| crystal | system | method | remark | result |
|---|---|---|---|---|
| pristine (001) facet of m-HfO₂ | C atom (bonded to O and Mo; one of 5 alike) of intact adsorbed Mo(CO)6, at a coverage of 0.95/nm² | HSE06 ΔSCF on r2SCAN+rVV10 geometries | its lab check passed, but had no case like this; the surface is metastable, as it has a lower form; a bond of the surface opens | binding energy Eb of the carbon 1s level with respect to the vacuum level of the surface without adsorbates (calibrated to one measured line) 292.41 eV |
| amorphous SiO2 with 4.1 OH per nm² | C atom (in C3H9OSi; bonded to 3 H and Si) of the adsorbed product of the step O-H* + SiHMe(OEt)2 → O-SiHMe(OEt)* + EtOH, coverage 0.69 per nm² | r2SCAN ΔSCF on r2SCAN+rVV10 geometries | its lab check passed, but had no case like this; one small patch, and a learned potential made the glass; the surface is metastable, as it has a lower form; the product may have lower forms | binding energy Eb of the carbon 1s level with respect to the vacuum level of the surface without adsorbates (calibrated to one measured line) 289.97 eV |
| hydroxylated (11̄02)-oriented α-Al₂O₃ slab with 4.1 singly coordinated and 4.1 bridging OH groups per nm² | C atom (bonded to 2 C and N) of intact adsorbed aniline, at a coverage of 0.82/nm² | HSE06 ΔSCF on r2SCAN+rVV10 geometries | - | binding energy Eb of the carbon 1s level with respect to the vacuum level of the surface without adsorbates (calibrated to one measured line) 290.96 eV |
| clean Ir(111) surface | C atom (bonded to 3 H and C; C-C 1.49 Å; one of 4 alike) of intact adsorbed Ir(acac)3, at a coverage of 0.63/nm² | RPBE ΔSCF on r2SCAN+rVV10 geometries | its lab check passed, but had no case like this | BE(C 1s) relative to the Fermi edge with single-line experimental calibration 284.83 eV |
| NH₂/NH-terminated β-Si₃N₄(0001) with 6.0 NH₂ nm⁻² and 6.0 NH nm⁻² | C atom (in C5H5Ni; bonded to H and 2 C; one of 3 alike) of the adsorbed product of the step N-H* + NiCp2 → N-Ni(C5H5)* + CpH, at a coverage of 0.67/nm² | HSE06 ΔSCF on r2SCAN+rVV10 geometries | its lab check passed, but had no case like this; the product may have lower forms | binding energy Eb of the carbon 1s level with respect to the vacuum level of the surface without adsorbates (calibrated to one measured line) 287.20 eV |
| surface-hydroxylated m-ZrO₂(001) (7.5 OH_br/nm²) | C atom (in C4H10AlO; bonded to 3 H and C; one of 2 alike) of the adsorbed product of the step O-H* + AlMe2(OiPr) → O-AlMe(OiPr)* + CH4, at a coverage of 0.93/nm² | HSE06 ΔSCF on r2SCAN+rVV10 geometries | its lab check passed, but had no case like this; the product may have lower forms | binding energy Eb of the carbon 1s level with respect to the vacuum level of the surface without adsorbates (calibrated to one measured line) 289.44 eV |
| clean Mo(110) surface | C atom (bonded to 3 H and C; C-C 1.52 Å) of intact adsorbed Ru(EtCp)2, at a coverage of 0.89/nm² | RPBE ΔSCF on r2SCAN+rVV10 geometries | its lab check passed, but had no case like this; partly dissociated, with a bond stretched by over 18% | BE(C 1s) relative to the Fermi edge with single-line experimental calibration 284.94 eV |
| (2×2)-O/Ru(0001) (0.25 ML, hcp hollow) | C atom (in a molecule with no bond to the surface; bonded to 3 H and C) of intact adsorbed SiMe3(OEt), at a coverage of 0.99/nm² | PBEsol ΔSCF on r2SCAN+rVV10 geometries | its lab check passed, but had no case like this | BE(C 1s) relative to the Fermi edge with single-line experimental calibration 284.28 eV |